First-principles data

[HSE06] orthorhombic GaPt3Y4 (No. 25), -1% biaxial strain in the (001) plane: density of states within about 0.2 eV of the Fermi level = 0.621 states/eV per atom, energy relative to the unstrained cell = 1.957 meV/atom, mean in-plane stress, positive in tension = -1.390 GPa
[HSE06] rhombohedral CsIF6 (No. 148): lattice constant a = 8.160 Å, lattice constant c = 8.445 Å, density = 3.824 g/cm³
[rev-vdW-DF2] trigonal TaZr3Se8 (No. 164): volume = 24.3 Å³ per atom
[rigid-ion Morse (force field)] tetragonal ZrBa2GeO6 (No. 123), P4/mmm order with 33% unlike pairs: energy relative to the Fm-3m order = 34.34 meV/atom
[GLLB-SC] tetragonal CdSiN2 (No. 122), -2.4% biaxial strain in the (001) plane: mean electron mass = 0.32 electron masses
[HISS] rhombohedral Sc8AsP3Te4 (No. 166), on the lattice of Sc8AsP3Se4: calculated band gap = 0.00 eV
[PBEsol] tetragonal Al4CuNi5 (No. 123): density of states within about 0.2 eV of the Fermi level = 0.457 states/eV per atom
[PBEsol+U] LiFeSn2O6 (R3), spins parallel: net moment = 0.50 μB per atom
[SevenNet-l3i5+D3(BJ) (machine-learned potential)] ScBi3Sb2Te9 (P3m1) (remark: without LO-TO splitting): top optical phonon = 217 cm⁻¹
[BLYP] Pt2Ge3 (P-3m1): energy of formation = -0.14 eV per atom
[PET-OMat-S (machine-learned potential)] V3Cr5 (Im-3m): volume = 12.1 Å³ per atom
[MACE-MPA-0 (machine-learned potential)] Ag2MgC2O6 (R-3): elastic constant C11 = 128.9 GPa, elastic constant C12 = 44.51 GPa, elastic constant C13 = 44.35 GPa, elastic constant C33 = 65.70 GPa, elastic constant C44 = -2.83 GPa